At the rev-vdW-DF2 level, the reaction Al(CH3)3* → Al(CH3)2* + CH3* on Ru(10-15) precovered with 2.4 Me-amd per nm² (1.69 nm² cell, Me-amd: N,N'-dimethylacetamidinate) (remark: this method missed its lab check on clean surfaces' barriers; the barrier may be far too high, as the path may not begin at the reactant's lowest pose; any barrier to entering the layer is left out) shows an energy of the transition state relative to the gas-phase reactant of -1.52 eV.